Relaxed structures from a DFT study of interstitial H near the interface of GeO2 on Ge(110)

They can include metastable forms and reference structures, such as a clean host or a free molecule. Learned potentials proposed many of the starting structures, and made any amorphous part.

A periodic cell (Ge127H5O71, charge +1), relaxed in r2SCAN:
203
Lattice="11.3532 0 0 0 12.0419 0 -0.2367 0.3268 27.2834" pbc="T T T"
Ge 2.735 2.103 0.689
Ge 2.593 6.179 0.738
Ge 2.534 10.046 0.74
Ge 8.393 10.143 0.766
Ge 1.283 0.136 0.862
Ge 7.052 0.134 0.88
Ge 8.622 1.962 0.947
Ge 7.139 3.945 0.948
Ge 1.305 4.095 0.887
Ge 8.3 6.088 0.949
Ge 1.036 8.062 0.928
Ge 7.013 8.163 0.999
Ge 4.195 2.101 2.711
Ge 4.185 6.114 2.715
Ge 5.534 0.048 2.789
Ge 4.088 10.074 2.759
Ge 9.778 10.152 2.828
Ge 11.304 0.057 2.919
Ge 5.628 4.097 2.904
Ge 11.317 4.127 2.938
Ge 9.839 6.102 2.875
Ge 9.955 2.104 2.958
Ge 5.589 8.105 2.994
Ge 11.182 8.149 3.006
Ge 6.971 0.075 4.815
Ge 2.787 2.091 4.771
Ge 2.807 6.106 4.801
Ge 1.385 0.062 4.888
Ge 8.425 2.077 4.871
Ge 1.392 4.11 4.904
Ge 7.009 4.091 4.919
Ge 8.41 6.095 4.911
Ge 1.361 8.1 4.909
Ge 2.788 10.093 4.85
Ge 8.418 10.142 4.86
Ge 7.023 8.118 4.969
Ge 5.606 0.087 6.844
Ge 4.182 2.087 6.815
Ge 4.207 6.108 6.848
Ge 9.873 10.114 6.848
Ge 9.877 2.084 6.862
Ge -0.05 4.095 6.892
Ge 5.605 4.092 6.914
Ge 9.884 6.097 6.899
Ge -0.059 8.105 6.902
Ge 4.205 10.107 6.862
Ge -0.053 12.12 6.879
Ge 5.623 8.105 6.974
Ge 2.766 2.087 8.829
Ge 7.067 12.122 8.822
Ge 8.484 2.088 8.874
Ge 1.366 4.106 8.899
Ge 7.062 4.091 8.895
Ge 2.791 6.104 8.863
Ge 8.483 6.096 8.934
Ge 1.362 8.094 8.9
Ge 2.777 10.106 8.86
Ge 8.475 10.105 8.868
Ge 1.358 12.115 8.886
Ge 7.062 8.093 8.97
Ge 4.221 2.079 10.802
Ge 4.247 10.093 10.825
Ge 5.638 12.114 10.799
Ge 9.921 2.115 10.869
Ge -0.03 4.121 10.923
Ge 5.63 4.087 10.877
Ge 4.215 6.085 10.88
Ge -0.018 8.102 10.93
Ge 9.903 10.089 10.863
Ge -0.051 12.112 10.899
Ge 9.87 6.108 10.99
Ge 5.643 8.087 10.99
Ge 7.173 12.124 12.699
Ge 2.805 2.053 12.794
Ge 8.484 2.122 12.839
Ge 1.39 4.063 12.93
Ge 6.962 4.084 12.934
Ge 2.82 6.084 12.906
Ge 1.475 8.127 12.899
Ge 2.93 10.132 12.863
Ge 8.499 10.066 12.86
Ge 1.431 12.068 12.855
Ge 8.395 6.094 13.014
Ge 7.003 8.13 13.08
Ge 5.897 0.249 14.718
Ge 9.898 1.94 14.83
Ge 4.213 2.017 14.787
Ge -0.01 8.06 14.843
Ge 9.903 10.019 14.847
Ge -0.04 11.986 14.808
Ge -0.113 3.994 14.9
Ge 5.475 4.114 14.94
Ge 9.942 6.062 14.95
Ge 4.405 10.356 14.858
Ge 4.179 6.22 14.974
Ge 5.556 8.233 15.18
O 7.075 0.338 16.095
O 3.04 1.621 16.073
H 9.002 10.001 16.082
O 3.192 10.679 16.1
O 6.763 3.906 16.158
O 3.048 6.212 16.349
O 0.898 4.074 16.369
O 0.846 8.136 16.404
O 0.8 11.863 16.374
O 9.162 6.316 16.542
Ge 8.509 1.217 16.694
Ge 2.488 12.139 16.738
O 6.239 8.11 16.831
H 6.422 11.379 17.22
Ge 2.079 7.31 17.297
O 5.729 10.829 17.644
O -0.076 1.873 17.75
O 9.312 12.026 17.709
Ge 0.342 3.541 17.939
Ge 6.963 3.663 17.878
O 8.053 2.318 17.988
O 2.986 8.581 18.066
Ge 9.231 5.755 18.194
Ge 6.227 9.261 18.18
O 2.824 0.263 18.432
O 10.322 4.444 18.501
O 7.636 5.113 18.57
O 1.37 6.335 18.56
O 5.5 3.19 18.705
Ge 10.553 0.628 18.764
O 7.846 9.172 18.84
O 1.637 3.605 19.095
O 9.602 7.039 19.333
O 0.291 11.423 19.321
O 3.913 5.311 19.52
Ge 2.167 5.179 19.615
O 5.218 8.946 19.57
Ge 3.495 8.883 19.709
Ge 1.947 11.708 19.816
Ge 4.878 3.982 20.13
Ge 8.373 8.051 20.063
O 10.064 1.49 20.177
O 2.662 10.241 20.413
O 7.068 7.008 20.553
O 3.237 7.631 20.884
O 1.996 0.845 21.105
O 3.707 3.125 21.086
O 6.244 4.334 21.16
O 1.529 5.473 21.217
O 7.518 0.938 21.289
O 8.86 8.95 21.494
Ge 9.063 1.694 21.562
O 4.716 0.519 21.652
O 8.855 3.406 21.798
Ge 6.792 5.849 21.798
Ge 3.372 1.603 21.853
Ge 2.033 6.977 21.935
H 9.703 3.799 22.042
O 0.659 8.04 22.13
O 6.385 10.471 22.093
Ge 6.304 12.218 22.277
O 5.388 6.495 22.642
Ge 7.766 9.585 22.72
O 8.173 5.833 22.901
O 9.971 1.128 22.956
O 0.081 10.694 22.986
O 2.902 1.877 23.52
O 2.752 6.566 23.478
Ge 0.319 9.059 23.497
O 8.587 10.82 23.61
Ge 10.119 11.622 23.703
O 7.185 8.384 23.842
O 6.458 0.789 23.915
Ge 5.707 7.471 24.033
O 10.215 4.347 24.146
O 10.182 8.516 24.291
O 4.597 3.899 24.404
Ge 8.664 5.117 24.415
O 4.399 8.524 24.557
O 1.561 8.823 24.745
Ge 3.085 3.072 24.775
O 1.814 4.282 24.799
H 4.023 12.332 24.948
O 7.451 4.02 25.025
Ge 2.075 7.131 24.964
O 0.463 6.396 25.239
O 0.308 2.17 25.26
Ge 0.146 3.923 25.265
O 6.033 6.339 25.329
Ge 5.491 12.258 25.266
Ge 5.822 4.605 25.404
O 10.451 11.709 25.411
Ge 10.419 7.402 25.615
O 5.983 10.591 25.635
O 9.007 6.345 25.706
Ge 4.717 9.451 26.021
O 3.251 2.301 26.345
Ge 10.838 1.083 26.375
O 3.06 6.78 26.36
O 3.322 10.351 26.555
O 5.977 1.081 26.705
O 9.343 1.953 26.762
H 9.032 10.403 26.806
O 11.117 4.38 26.926
O 5.528 4.24 27.079
O 10.665 8.183 27.156
O 5.323 8.38 27.247

A periodic cell (Ge127H5O71, charge +1), relaxed in r2SCAN:
203
Lattice="11.3532 0 0 0 12.0419 0 -0.2367 0.3268 27.2834" pbc="T T T"
Ge 2.744 2.081 0.685
Ge 2.594 6.152 0.74
Ge 2.52 10.013 0.738
Ge 8.402 10.127 0.771
Ge 1.293 0.113 0.871
Ge 7.069 0.124 0.872
Ge 7.162 3.921 0.942
Ge 1.306 4.068 0.869
Ge 1.013 8.019 0.9
Ge 8.646 1.944 0.952
Ge 8.299 6.073 0.974
Ge 7.02 8.149 1.012
Ge 4.2 2.088 2.708
Ge 4.189 6.099 2.713
Ge 5.535 0.033 2.774
Ge 4.084 10.056 2.755
Ge 9.784 10.139 2.832
Ge 11.313 0.042 2.925
Ge 5.636 4.084 2.893
Ge 11.323 4.114 2.928
Ge 9.839 6.087 2.887
Ge 9.967 2.089 2.965
Ge 5.588 8.092 3.002
Ge 11.183 8.133 2.995
Ge 6.97 0.066 4.806
Ge 2.792 2.083 4.771
Ge 2.811 6.096 4.799
Ge 8.425 2.068 4.868
Ge 1.395 4.101 4.897
Ge 7.009 4.082 4.914
Ge 8.411 6.085 4.92
Ge 1.363 8.091 4.899
Ge 2.793 10.083 4.85
Ge 8.42 10.134 4.862
Ge 1.392 12.095 4.893
Ge 7.026 8.11 4.974
Ge 5.607 0.084 6.839
Ge 4.183 2.084 6.817
Ge 4.209 6.106 6.847
Ge 9.874 10.112 6.849
Ge 9.878 2.081 6.858
Ge -0.047 4.09 6.887
Ge 5.606 4.088 6.91
Ge 9.887 6.093 6.902
Ge -0.057 8.103 6.895
Ge 4.207 10.103 6.861
Ge -0.05 12.117 6.881
Ge 5.625 8.102 6.979
Ge 2.767 2.089 8.834
Ge 7.066 12.125 8.818
Ge 8.485 2.09 8.869
Ge 1.367 4.108 8.897
Ge 7.062 4.093 8.891
Ge 2.791 6.107 8.86
Ge 8.485 6.098 8.934
Ge 1.362 8.098 8.896
Ge 2.778 10.109 8.858
Ge 8.474 10.109 8.869
Ge 1.358 12.117 8.888
Ge 7.065 8.095 8.974
Ge 4.221 2.086 10.81
Ge 4.248 10.099 10.821
Ge 5.637 12.12 10.797
Ge 9.921 2.123 10.864
Ge -0.031 4.129 10.92
Ge 5.628 4.095 10.871
Ge 4.214 6.095 10.877
Ge -0.021 8.113 10.926
Ge 9.901 10.098 10.866
Ge -0.05 12.12 10.902
Ge 9.869 6.117 10.989
Ge 5.646 8.095 10.995
Ge 7.172 12.134 12.698
Ge 2.801 2.068 12.804
Ge 8.478 2.135 12.829
Ge 1.385 4.078 12.929
Ge 6.958 4.099 12.926
Ge 2.811 6.103 12.896
Ge 1.472 8.148 12.895
Ge 2.941 10.142 12.861
Ge 8.5 10.078 12.867
Ge 1.439 12.075 12.854
Ge 8.392 6.109 13.011
Ge 6.999 8.144 13.094
Ge 5.895 0.275 14.715
Ge 4.211 2.037 14.799
Ge 9.902 1.953 14.808
Ge -0.008 8.079 14.846
Ge -0.036 12.005 14.802
Ge -0.121 4.013 14.896
Ge 5.459 4.147 14.922
Ge 9.938 6.084 14.944
Ge 9.906 10.04 14.854
Ge 4.405 10.378 14.867
Ge 4.164 6.246 14.96
Ge 5.547 8.251 15.204
O 7.063 0.403 16.099
O 3.08 1.641 16.123
O 6.748 4.02 16.148
H 9.011 10.034 16.095
O 3.136 10.701 16.054
O 3.036 6.228 16.34
O 0.89 4.09 16.365
O 0.841 8.154 16.414
O 0.78 11.941 16.383
O 9.142 6.347 16.527
Ge 8.519 1.254 16.68
Ge 2.475 12.159 16.743
O 6.192 8.122 16.874
H 6.397 11.431 17.198
Ge 2.089 7.338 17.296
O 5.681 10.856 17.545
O -0.122 1.937 17.796
O 9.276 12.092 17.758
O 8.101 2.418 17.928
Ge 0.337 3.596 17.949
Ge 6.978 3.733 17.85
O 3.018 8.599 18.055
Ge 9.234 5.826 18.191
Ge 6.18 9.323 18.181
O 2.784 0.223 18.446
O 10.364 4.558 18.526
O 7.651 5.161 18.589
O 1.399 6.377 18.579
O 5.552 3.192 18.707
Ge 10.471 0.745 18.84
O 7.8 9.279 18.848
O 1.666 3.635 19.069
O 9.571 7.139 19.304
O 0.19 11.536 19.423
O 3.945 5.314 19.515
Ge 2.193 5.202 19.611
O 5.177 9.103 19.594
Ge 3.46 8.928 19.716
Ge 1.879 11.732 19.836
Ge 8.343 8.139 20.047
Ge 4.901 3.983 20.115
O 9.928 1.687 20.193
O 2.528 10.224 20.415
O 7.016 7.105 20.516
O 3.263 7.648 20.875
O 2.005 0.88 21.106
O 3.79 3.107 21.112
O 6.289 4.403 21.12
O 1.591 5.465 21.225
O 7.593 0.576 21.267
O 8.843 8.974 21.509
O 4.726 0.462 21.596
Ge 8.985 1.584 21.639
H 7.65 3.41 21.654
Ge 6.791 5.949 21.77
Ge 3.411 1.577 21.851
Ge 2.078 6.973 21.941
O 8.454 3.154 22.14
O 0.693 8.018 22.139
O 6.3 10.329 22.241
Ge 6.275 12.084 22.276
O 5.396 6.522 22.654
O 8.211 5.819 22.798
Ge 7.771 9.534 22.79
O 10.028 1.053 22.934
O 0.099 10.658 23.007
O 2.962 1.828 23.524
O 2.8 6.563 23.483
Ge 0.343 9.024 23.511
O 8.584 10.787 23.661
Ge 10.131 11.569 23.729
O 6.431 0.754 23.874
O 7.244 8.299 23.904
O 10.264 4.263 24.083
Ge 5.722 7.454 24.081
Ge 8.712 5.028 24.279
O 10.198 8.487 24.284
O 4.622 3.864 24.391
O 4.423 8.527 24.573
Ge 3.116 3.038 24.773
O 1.844 4.243 24.78
O 1.577 8.79 24.765
O 7.464 3.992 24.928
Ge 2.087 7.095 24.966
H 4.035 12.3 24.983
Ge 0.17 3.886 25.232
O 0.478 6.349 25.189
O 0.344 2.131 25.268
Ge 5.51 12.241 25.266
Ge 5.86 4.565 25.38
O 5.996 6.305 25.362
O 10.465 11.677 25.434
O 9.017 6.256 25.591
Ge 10.409 7.322 25.572
O 6.003 10.579 25.663
Ge 4.728 9.447 26.042
Ge 10.858 1.061 26.382
O 3.276 2.277 26.35
O 3.066 6.749 26.366
O 3.329 10.343 26.567
O 6.036 1.083 26.678
O 9.363 1.934 26.765
H 9.046 10.368 26.815
O -0.216 4.357 26.893
O 5.579 4.174 27.052
O 10.647 8.08 27.134
O 5.326 8.369 27.264

A periodic cell (Ge127H5O71, net moment 1 μB), relaxed in r2SCAN:
203
Lattice="11.3532 0 0 0 12.0419 0 -0.2367 0.3268 27.2834" pbc="T T T"
Ge 2.771 2.109 0.687
Ge 8.46 6.126 0.723
Ge 1.333 0.135 0.847
Ge 2.615 6.169 0.762
Ge 2.652 10.078 0.792
Ge 8.394 10.123 0.781
Ge 7.08 0.128 0.9
Ge 8.647 1.959 0.936
Ge 7.24 3.985 0.871
Ge 1.319 4.076 0.88
Ge 1.183 8.138 1.026
Ge 7.053 8.114 1.022
Ge 4.247 2.12 2.7
Ge 4.232 6.105 2.711
Ge 5.582 0.071 2.818
Ge 5.71 4.1 2.814
Ge 9.867 6.107 2.805
Ge 4.162 10.101 2.8
Ge 9.812 10.143 2.82
Ge -0.013 0.047 2.904
Ge 9.991 2.089 2.939
Ge -0.018 4.128 2.929
Ge 5.627 8.116 2.978
Ge 11.221 8.142 3.03
Ge 2.814 2.102 4.75
Ge 7.013 0.089 4.827
Ge 2.836 6.105 4.787
Ge 8.46 6.104 4.843
Ge 1.415 0.068 4.877
Ge 8.459 2.09 4.854
Ge 1.412 4.114 4.891
Ge 7.042 4.103 4.869
Ge 1.389 8.101 4.926
Ge 2.809 10.103 4.852
Ge 8.442 10.141 4.851
Ge 7.046 8.114 4.96
Ge 5.623 0.097 6.839
Ge 4.201 2.099 6.801
Ge 9.895 2.095 6.849
Ge 4.225 6.113 6.836
Ge 9.89 10.121 6.84
Ge -0.039 0.089 6.861
Ge -0.037 4.107 6.875
Ge 5.632 4.101 6.866
Ge 9.888 6.105 6.861
Ge -0.045 8.108 6.903
Ge 4.225 10.112 6.858
Ge 5.644 8.112 6.961
Ge 2.773 2.099 8.814
Ge 2.799 6.115 8.846
Ge 2.783 10.116 8.847
Ge 7.071 12.133 8.818
Ge 8.489 2.1 8.854
Ge 1.37 4.119 8.885
Ge 7.066 4.101 8.862
Ge 8.49 6.107 8.899
Ge 1.367 8.104 8.898
Ge 8.479 10.115 8.857
Ge 1.363 12.125 8.872
Ge 7.066 8.102 8.965
Ge 4.211 2.092 10.8
Ge 5.623 4.099 10.839
Ge 4.241 10.105 10.815
Ge 5.63 12.126 10.788
Ge 9.913 2.127 10.854
Ge -0.037 4.134 10.903
Ge 4.211 6.099 10.867
Ge -0.024 8.114 10.92
Ge 9.896 10.1 10.858
Ge -0.056 12.125 10.883
Ge 9.86 6.121 10.959
Ge 5.64 8.102 10.986
Ge 7.154 12.132 12.692
Ge 2.785 2.071 12.796
Ge 8.46 2.134 12.815
Ge 2.918 10.145 12.849
Ge 1.418 12.081 12.844
Ge 1.366 4.081 12.918
Ge 6.941 4.099 12.895
Ge 2.805 6.1 12.889
Ge 1.462 8.143 12.891
Ge 8.486 10.078 12.857
Ge 8.374 6.111 12.975
Ge 6.981 8.145 13.093
Ge 5.866 0.26 14.702
Ge 4.189 2.029 14.792
Ge 9.862 1.95 14.808
Ge -0.031 8.075 14.828
Ge 9.891 10.04 14.843
Ge -0.057 12.012 14.795
Ge 11.196 4.012 14.875
Ge 5.446 4.135 14.893
Ge 9.902 6.088 14.91
Ge 4.368 10.37 14.858
Ge 4.142 6.234 14.967
Ge 5.516 8.249 15.209
O 7.029 0.364 16.091
O 3.076 1.626 16.132
O 6.762 3.96 16.088
H 8.999 10.029 16.086
O 3.112 10.685 16.066
O 0.857 4.065 16.345
O 2.986 6.205 16.326
O 0.797 8.136 16.409
O 0.76 11.948 16.376
O 9.063 6.38 16.47
Ge 8.469 1.238 16.677
Ge 2.455 12.149 16.747
O 6.127 8.142 16.894
H 6.334 11.431 17.216
Ge 2.03 7.298 17.292
O 5.611 10.883 17.592
O 11.135 1.93 17.762
Ge 6.919 3.708 17.809
O 9.22 12.072 17.756
O 8.021 2.38 17.939
Ge 0.249 3.588 17.912
Ge 9.136 5.84 18.129
O 2.958 8.546 18.072
Ge 6.096 9.338 18.207
O 10.251 4.548 18.422
O 7.559 5.164 18.521
O 2.732 12.254 18.458
O 5.432 3.198 18.573
O 1.3 6.338 18.556
Ge 10.412 0.736 18.83
O 7.718 9.306 18.868
O 1.537 3.606 19.074
O 9.486 7.147 19.245
O 3.838 5.291 19.439
O 0.132 11.531 19.412
Ge 2.098 5.168 19.596
O 5.088 9.095 19.614
Ge 3.375 8.882 19.737
Ge 1.82 11.708 19.84
Ge 4.798 3.947 20.017
Ge 8.265 8.129 20.031
O 9.883 1.687 20.185
O 6.929 7.09 20.448
O 2.433 10.184 20.407
O 3.154 7.61 20.9
O 3.669 3.06 20.985
O 6.167 4.355 21.011
O 1.948 0.824 21.135
H 10.277 5.226 21.178
O 1.538 5.399 21.227
O 7.543 0.658 21.311
O 8.78 8.951 21.494
O 4.687 0.487 21.633
Ge 8.995 1.561 21.66
Ge 6.675 5.883 21.655
Ge 3.346 1.581 21.842
Ge 1.988 6.906 21.976
O 8.601 3.17 22.137
O 0.553 7.88 22.172
O 6.274 10.365 22.221
Ge 6.238 12.118 22.312
O 5.325 6.499 22.593
O 8.054 5.713 22.728
Ge 7.713 9.521 22.779
O 10.035 0.959 22.923
O 0.003 10.512 22.991
O 2.878 1.885 23.498
Ge 8.607 4.235 23.501
O 2.686 6.472 23.518
Ge 0.235 8.893 23.552
O 8.54 10.745 23.684
Ge 10.108 11.484 23.743
O 6.398 0.761 23.919
O 7.214 8.257 23.853
Ge 5.73 7.359 24.045
O 10.196 4.501 24.177
O 4.567 3.889 24.35
O 10.131 8.364 24.406
O 4.432 8.426 24.567
O 7.447 3.752 24.725
O 1.561 8.737 24.714
Ge 3.063 3.083 24.76
O 1.758 4.259 24.822
Ge 2.037 7.051 25.02
H 3.993 12.282 24.974
O 0.204 2.135 25.164
Ge 0.074 3.891 25.258
Ge 5.933 4.461 25.268
O 6.087 6.197 25.289
Ge 5.462 12.2 25.291
O 10.503 11.627 25.427
O 0.439 6.372 25.472
O 5.992 10.535 25.591
Ge 10.435 7.445 25.871
Ge 4.756 9.372 26.015
O 3.236 2.291 26.318
Ge 10.861 1.039 26.355
O 9.063 6.531 26.41
O 3.083 6.748 26.382
O 3.373 10.286 26.563
O 5.936 1.007 26.738
O 9.332 1.832 26.754
H 9.036 10.41 26.824
O 5.703 4.069 26.946
O 11.104 4.232 26.96
O 5.393 8.304 27.219
O 10.921 8.534 27.151

A periodic cell (Ge127H5O71, net moment 1 μB), relaxed in r2SCAN:
203
Lattice="11.3532 0 0 0 12.0419 0 -0.2367 0.3268 27.2834" pbc="T T T"
Ge 2.729 2.083 0.7
Ge 8.442 6.095 0.849
Ge 2.596 6.155 0.754
Ge 2.526 10.001 0.76
Ge 8.366 10.094 0.812
Ge 1.292 0.102 0.885
Ge 7.083 0.125 0.898
Ge 1.29 4.078 0.859
Ge 1.004 8.013 0.898
Ge 8.622 1.98 0.977
Ge 7.195 3.998 0.974
Ge 7.034 8.078 1.082
Ge 4.184 2.094 2.728
Ge 4.194 6.099 2.731
Ge 5.52 0.039 2.782
Ge 4.067 10.06 2.789
Ge 9.778 10.129 2.847
Ge 5.637 4.071 2.875
Ge 11.298 4.126 2.927
Ge 9.791 6.081 2.899
Ge 11.305 12.074 2.942
Ge 9.966 2.079 2.974
Ge 5.572 8.112 3.013
Ge 11.161 8.108 2.995
Ge 6.962 0.065 4.811
Ge 2.771 2.081 4.782
Ge 2.798 6.095 4.8
Ge 8.416 2.071 4.874
Ge 1.379 4.101 4.893
Ge 7 4.085 4.91
Ge 8.416 6.084 4.933
Ge 1.349 8.089 4.896
Ge 2.769 10.089 4.871
Ge 8.405 10.125 4.873
Ge 1.375 12.094 4.915
Ge 7.008 8.1 4.987
Ge 5.596 0.084 6.843
Ge 4.172 2.085 6.822
Ge 4.199 6.104 6.849
Ge 9.862 2.082 6.867
Ge 5.599 4.087 6.905
Ge 11.289 4.093 6.887
Ge 9.865 6.092 6.921
Ge 11.281 8.097 6.896
Ge 4.197 10.1 6.873
Ge 9.859 10.108 6.859
Ge 11.28 12.118 6.893
Ge 5.616 8.103 6.989
Ge 2.755 2.089 8.836
Ge 7.054 12.125 8.822
Ge 8.47 2.094 8.876
Ge 1.353 4.109 8.896
Ge 7.047 4.095 8.894
Ge 2.78 6.107 8.86
Ge 1.349 8.098 8.896
Ge 2.765 10.111 8.865
Ge 8.461 10.107 8.878
Ge 1.344 12.119 8.895
Ge 8.475 6.098 8.95
Ge 7.051 8.093 8.986
Ge 4.207 2.087 10.814
Ge 4.235 10.101 10.828
Ge 5.626 12.122 10.799
Ge 9.908 2.126 10.868
Ge -0.042 4.131 10.922
Ge 5.615 4.096 10.873
Ge 4.201 6.096 10.88
Ge -0.032 8.113 10.929
Ge 9.889 10.098 10.873
Ge -0.064 12.122 10.907
Ge 9.856 6.118 10.998
Ge 5.632 8.097 11.002
Ge 7.16 12.136 12.7
Ge 2.79 2.069 12.809
Ge 8.469 2.138 12.834
Ge 1.375 4.08 12.932
Ge 6.946 4.099 12.927
Ge 2.801 6.104 12.901
Ge 1.46 8.148 12.899
Ge 2.925 10.146 12.865
Ge 8.489 10.079 12.873
Ge 1.424 12.078 12.86
Ge 8.381 6.109 13.016
Ge 6.987 8.145 13.098
Ge 5.884 0.277 14.714
Ge 4.199 2.039 14.803
Ge 9.896 1.958 14.812
Ge -0.019 8.08 14.849
Ge -0.045 12.005 14.81
Ge -0.125 4.017 14.901
Ge 5.45 4.146 14.922
Ge 9.925 6.084 14.942
Ge 9.894 10.04 14.861
Ge 4.39 10.382 14.866
Ge 4.157 6.247 14.965
Ge 5.537 8.256 15.201
O 7.065 0.402 16.091
O 3.068 1.644 16.129
O 6.741 4.004 16.148
H 9.004 10.03 16.106
O 3.138 10.703 16.074
O 3.03 6.226 16.347
O 0.884 4.093 16.374
O 0.83 8.151 16.42
O 0.773 11.935 16.391
O 9.119 6.343 16.523
Ge 8.516 1.254 16.681
Ge 2.467 12.161 16.751
O 6.185 8.14 16.873
H 6.398 11.448 17.187
Ge 2.08 7.335 17.299
O 5.683 10.883 17.553
O -0.122 1.935 17.801
O 9.277 12.09 17.756
O 8.082 2.404 17.939
Ge 6.963 3.72 17.851
Ge 0.327 3.598 17.955
O 3.013 8.597 18.054
Ge 9.214 5.82 18.185
Ge 6.18 9.345 18.174
O 2.776 0.233 18.455
O 10.341 4.549 18.518
O 7.635 5.151 18.586
O 1.385 6.377 18.582
O 5.529 3.184 18.698
Ge 10.471 0.739 18.84
O 7.803 9.296 18.833
O 1.641 3.642 19.093
O 9.558 7.137 19.288
O 0.192 11.533 19.426
O 3.928 5.302 19.513
Ge 2.176 5.21 19.625
O 5.175 9.13 19.586
Ge 3.462 8.931 19.712
Ge 1.879 11.734 19.847
Ge 8.332 8.143 20.028
Ge 4.885 3.972 20.113
O 9.926 1.673 20.195
O 2.527 10.222 20.415
O 6.987 7.119 20.467
O 3.28 7.639 20.857
O 2.009 0.872 21.124
O 3.785 3.093 21.118
O 6.278 4.406 21.099
O 1.585 5.49 21.239
O 7.581 0.593 21.277
O 8.847 8.966 21.487
O 4.731 0.449 21.603
Ge 8.985 1.582 21.645
H 7.654 3.417 21.641
Ge 6.795 5.959 21.728
Ge 3.419 1.565 21.873
Ge 2.1 6.994 21.951
O 8.468 3.168 22.113
O 0.742 8.075 22.132
O 6.314 10.318 22.234
Ge 6.278 12.072 22.293
O 5.425 6.53 22.647
O 8.263 5.815 22.673
Ge 7.79 9.528 22.781
O 10.03 1.071 22.942
O 0.139 10.709 23.027
O 2.987 1.812 23.546
O 2.837 6.583 23.481
Ge 0.391 9.069 23.517
O 8.6 10.806 23.615
Ge 10.144 11.587 23.743
O 6.425 0.733 23.892
O 7.279 8.287 23.889
O 10.319 4.215 24.008
Ge 5.755 7.445 24.088
Ge 8.769 5.005 24.15
O 10.24 8.543 24.268
O 4.657 3.846 24.397
O 4.46 8.517 24.592
Ge 3.151 3.032 24.793
O 7.501 3.99 24.801
O 1.867 4.223 24.76
O 1.634 8.824 24.757
Ge 2.119 7.121 24.965
H 4.041 12.266 25.009
O 0.509 6.373 25.113
Ge 0.19 3.867 25.204
O 0.35 2.113 25.291
Ge 5.516 12.211 25.295
Ge 5.926 4.544 25.359
O 6.025 6.287 25.354
O 9.056 6.256 25.408
Ge 10.429 7.323 25.517
O 10.428 11.692 25.453
O 6.027 10.554 25.679
Ge 4.764 9.413 26.083
Ge 10.84 1.067 26.415
O 3.286 2.277 26.372
O 3.071 6.757 26.376
O 3.369 10.318 26.609
O 6.044 1.062 26.695
O 9.365 1.965 26.796
O -0.201 4.394 26.847
H 9.031 10.351 26.869
O 5.665 4.139 27.025
O 10.679 8.081 27.079
O 5.367 8.316 27.274
